Computed values

Calculations on Mg6Ti2SiC (P3m1) with r2SCAN yield a magnetic moment per atom of 0.00 μB/atom.
With PBE, we obtain for Mg$_2$PdAg (Fm$\bar{3}$m, #225) a magnetic moment per atom of 0.00 μB/atom.
With r2SCAN, we obtain for TiTc (Pm-3m) a magnetic moment per atom of 0.00 μB/atom.
Calculations on BaSnP$_2$S$_6$ (Pc, #7) with r2SCAN+rVV10 yield a magnetic moment per atom of 0.00 μB/atom.
Calculations on CuIn (P6/mmm) with r2SCAN yield a magnetic moment per atom of 0.00 μB/atom.
Calculations on Cd$_3$SnP$_2$S$_2$ (Pmc2$_1$, #26) with r2SCAN+rVV10 yield a magnetic moment per atom of 0.00 μB/atom.
Calculations on CaMg$_2$Pt (Cmcm, #63) with r2SCAN yield a magnetic moment per atom of 0.00 μB/atom.
Calculations on Li$_4$Ga$_2$Si$_2$O$_9$ (P1, #1) with r2SCAN yield a magnetic moment per atom of 0.00 μB/atom.
Calculations on NaNbBr$_2$Cl$_6$ (P$\bar{1}$, #2) with optB86b-vdW yield a magnetic moment per atom of 0.00 μB/atom.
Calculations on CsNaB2Se6 (P1) with r2SCAN+rVV10 yield a magnetic moment per atom of 0.00 μB/atom.
With r2SCAN+rVV10, we obtain for NaBa$_2$Bi$_3$ (I4mm, #107) a magnetic moment per atom of 0.00 μB/atom.
Calculations on TlBa$_2$PbO$_6$ (Fm$\bar{3}$m, #225) with PBEsol yield a magnetic moment per atom of 0.00 μB/atom.
Calculations on SrPdPtH$_3$ (I4mm, #107) with PBEsol yield a magnetic moment per atom of 0.00 μB/atom.
Calculations on LuSeCl (P2$_1$/m, #11) with PBE yield a magnetic moment per atom of 0.00 μB/atom.
With HSE06+D3, we obtain for ScSeBr (Cmcm, #63) a magnetic moment per atom of 0.00 μB/atom.
Calculations on K$_2$Nb$_2$Si$_3$O$_{12}$ (P2$_1$3, #198) with r2SCAN yield a magnetic moment per atom of 0.00 μB/atom.
Calculations on NiAsP (Pmn2$_1$, #31) with r2SCAN+rVV10 yield a magnetic moment per atom of 0.00 μB/atom.
With r2SCAN+rVV10, we obtain for TlLaGeCl6 (P3) a magnetic moment per atom of 0.00 μB/atom.
Calculations on NbPdCu4 (F-43m) with PBE yield a magnetic moment per atom of 0.00 μB/atom.
Calculations on LiAu$_3$ (I4/mmm, #139) with r2SCAN yield a magnetic moment per atom of 0.00 μB/atom.
With r2SCAN+rVV10, we obtain for HgBr (I4/mmm) a magnetic moment per atom of 0.00 μB/atom.
Calculations on Cs$_2$BaMgCl$_6$ (Fm$\bar{3}$m, #225) with r2SCAN+rVV10 yield a magnetic moment per atom of 0.00 μB/atom.
With r2SCAN+D4, we obtain for Cd5O4(OH)2 (P-3m1) a magnetic moment per atom of 0.00 μB/atom.
Calculations on NaMgAlF$_6$ (R3, #146) with r2SCAN yield a magnetic moment per atom of 0.00 μB/atom.